Calculated properties

Formula; Symmetry; Case; Theory; Remark; Result
VMn2Al5; I4/mmm; -; optB86b-vdW; -; "DOS within ~0.2 eV of EF 0.435 states/eV per atom; spin polarization near EF -43.67 %; maximum local spin moment 2.084 Bohr magnetons"
Y2Pd6In; P-3m1; -; r²SCAN+SOC; doubtful; DOS within ~0.2 eV of EF 0.373 states/eV per atom
B20 CrGe; P213; at 9 GPa; DFT-LDA; -; "DOS within ~0.2 eV of EF 0.973 states/eV per atom; spin polarization near EF 22.66 %; maximum local spin moment 0.687 Bohr magnetons"
In4N2AsSb; P-4m2; under uniaxial strain of +1.5% in the [100] direction, other dimensions fixed; GAM; -; DOS within ~0.2 eV of EF 0.253 states/eV per atom